Computed values

Within r²SCAN, NbW (space group Amm2) (remark: doubtful) is found to have a D(E) averaged from about 0.2 eV below to about 0.2 eV above E_F of 0.725 states/eV per atom.
Within r2SCAN+D3(BJ)-ATM, the (110) facet of Sc3GaO (space group Cmcm, #63) (9.5 Å thick film) is found to have a D(E) averaged from about 0.2 eV below to about 0.2 eV above E_F of 0.842 states/eV per atom.
Within HSE, the (110) surface of Hf3GaN (space group Cmcm) (12.7 Å film) is found to have a D(E) averaged from about 0.2 eV below to about 0.2 eV above E_F of 0.492 states/eV per atom.
A film, in (001) orientation, of Mg2Pd4Sn3 (~9 Å slab cut parallel to the {0001} planes of the hexagonal parent structure) was studied in optB88-vdW, where its D(E) averaged from about 0.2 eV below to about 0.2 eV above E_F equals 0.660 states/eV per atom.
Within GGA-PBEsol, the (101) facet of In2AlTe4 (space group I-42m, #121) (5.7 Å thick film) is found to have a D(E) averaged from about 0.2 eV below to about 0.2 eV above E_F of 0.607 states/eV per atom.
Within r²SCAN, CaMgAl (space group P-62m, #189) (remark: doubtful) is found to have a D(E) averaged from about 0.2 eV below to about 0.2 eV above E_F of 0.529 states/eV per atom.
The (11-20) facet of RhCoNiAl3 (space group P3m1, #156) (4.1 Å thick film) was studied in r²SCAN, where its D(E) averaged from about 0.2 eV below to about 0.2 eV above E_F equals 0.514 states/eV per atom, its spin polarisation in the vicinity of the Fermi level equals 8.22 % and its largest atomic spin magnetic moment equals 1.515 μ_B.
Mg3La3Ir2Au (space group P-62m, #189) was studied in r2SCAN+SOC, where its D(E) averaged from about 0.2 eV below to about 0.2 eV above E_F equals 0.670 states/eV per atom.
V2Fe (space group P-3m1, #164) was studied in BEEF-vdW, where its D(E) averaged from about 0.2 eV below to about 0.2 eV above E_F equals 0.601 states/eV per atom.
The (001) surface of Ba2TaO4 (space group I4/mmm) (13.3 Å film) was studied in GGA-PBEsol, where its D(E) averaged from about 0.2 eV below to about 0.2 eV above E_F equals 0.369 states/eV per atom.
Within r2SCAN+SOC, the (110) facet of MoRuAl (space group I4mm, #107) (8.3 Å thick film) is found to have a D(E) averaged from about 0.2 eV below to about 0.2 eV above E_F of 0.563 states/eV per atom.
A (110) film of Y4AgAl3 (about 10 Å thick, with In for the outermost Al) was studied in HISS, where its D(E) averaged from about 0.2 eV below to about 0.2 eV above E_F equals 0.524 states/eV per atom.